First-principles data

K$_2$MnO$_4$ (dipotassium manganate) in #12, bands: r2scan, kelvin: 600 by r2SCAN+DMFT on the frontier bands at 600 K, paramagnetic → paramagnet's gap by DMFT on the frontier bands 4.3 eV, paramagnet's lasting local moment along one axis by DMFT on the frontier bands 1 μB